First-principles data

1. hexagonal Hf1 Mg1 O6 Sc2 [#187]: vdW-DF-cx mean electron effective mass 0.66 electron masses